According to DFT-r2SCAN, Ba2SrTi2O7 in Cmmm has a CBM effective mass of 0.67 m0. At the DFT-r2SCAN level, Al1 Ga1 Se4 Zn1 in No. 74 shows a CBM effective mass of 0.45 m0. According to PBEsol+D3, As1 Sb1 Sr3 in No. 59 has a CBM effective mass of 0.42 m0. According to DFT-PBEsol, Ca2 S1 Se3 Sr4 Te2 in No. 12 (remark: doubtful) has a CBM effective mass of 0.35 m0. According to DFT-PBEsol, C4 Cu4 N4 S3 Se1 in No. 160 has a CBM effective mass of 2.20 m0. According to HSE06+D3(BJ), Bi5 Sb1 Se3 Te6 in No. 8 has a CBM effective mass of 0.13 m0. At the DFT-PBEsol level, Ge1 Ir1 Se1 in No. 4 shows a CBM effective mass of 1.12 m0. According to DFT (LDA), a sheet of In3GaSe4 in Cm (2 layers) has a CBM effective mass of 0.14 m0. According to HSE06+D3, an ultrathin sheet of HfS2 (hafnium(IV) sulfide) in No. 166 (2 layers) has a CBM effective mass of 0.42 m0. According to HSE06+D3, 4H-AgI in P63mc has a CBM effective mass of 0.25 m0. Experimentally, AgI (phase not stated) has an electron mass of 0.53 m_e (weighted average over directions). According to MS1, an ultrathin sheet of Mo1 S1 Se3 W1 in No. 10 (1 layer) has a CBM effective mass of 0.43 m0. According to r2SCAN+D4, Al5 As4 Ga3 P4 in No. 8 has a CBM effective mass of 0.24 m0. According to DFT-PBEsol, In2 Nb1 O8 Ta1 in No. 3 has a CBM effective mass of 1.14 m0. At the TM level, Al1 In1 S3 in No. 36 shows a CBM effective mass of 0.35 m0. According to DFT-r2SCAN, Br2 Cs3 O1 Rb1 in No. 71 has a CBM effective mass of 0.41 m0. At the DFT-r2SCAN level, Ag1 I2 Rb1 in No. 119 shows a CBM effective mass of 0.27 m0.